SrSnF4 in P4/nmm by rev-vdW-DF2 -> CBM effective mass 0.69 m0
Pb6SnTe7 in R-3 by PBEsol (remark: doubtful) -> mh* (harmonic average over directions) 0.088 m0
PdBi2S6 in C2/m by rev-vdW-DF2 -> crystallographic density Dx 5.627 g/cm3, average distance from each atom to its closest neighbor 2.371 Å, lattice parameter a 9.327 Å, lattice parameter b 4.556 Å, c-axis lattice parameter 10.13 Å, cell angle beta (conventional cell) 100.7 degrees
NiWMo2 in Cmm2, uniaxial strain ε = -1.6% along [100] by PBEsol -> distance from nickel to the furthest atom in its first coordination sphere 3.167 Å, average Poisson strain 0.645 %